We ran r2SCAN+rVV10 on the band of the umbrella of GeH3 bonded to Si (mixed with the umbrella of GeH3 bonded to Ge; one mode per cell) at the reacting site after the step Ge2H6(g) → GeH3* + GeH3* (at the two atoms of one dimer (bare Si and bare Ge)) on Si(001)-(2×1) surface terminated with hydrogen except at the reaction site (2.4 nm² cell) (remark: the product may have lower forms) and found that its harmonic wavenumber is 781 cm-1 and its harmonic wavenumber with D in place of H is 560 cm-1.
When the band of the Si-N stretch of NH2 bonded to Si (one mode per cell) at the reacting site after the step N-H* + Hf(NEtMe)4 → N-Hf(NEtMe)3* + HNEtMe on (101) surface of α-cristobalite SiO2 with 4.9 NH2 groups per nm² (1.6 nm² cell) is calculated with PBEsol (remark: such values missed their lab check in r2SCAN+rVV10; one of several forms of this termination; the product may have lower forms), the harmonic wavenumber is 902 cm-1.
When the band of the antisymmetric Hf-O stretch of O bonded to three Hf and Ru (mixed with the Hf-O stretch of O bonded to two Hf and Ru; the lower in wavenumber of 2 such; 2 modes per cell) at the reacting site after the step O-H* + RuCp2 → O-Ru(C5H5)* + CpH on hydroxylated monoclinic HfO2(-111), with 2.3 terminal OH and 2.3 bridging OH per nm² (1.3 nm² cell) is calculated with PBEsol (remark: such values missed their lab check in r2SCAN+rVV10; the product may have lower forms), the harmonic wavenumber (intensity-weighted mean) is 547 cm-1.
We ran rev-vdW-DF2 on the band of the Si-O stretch of O bonded to Hf and Si (one mode per cell) at the reacting site after the step O-H* + Hf(NMe2)4 → O-Hf(NMe2)3* + HNMe2 on (0001) surface of β-Si3N4 bearing 6.0 OH and 6.0 NH per square nanometer (1.5 nm² cell) (remark: such values missed their lab check in r2SCAN+rVV10; the product may have lower forms) and found that its harmonic wavenumber is 972 cm-1.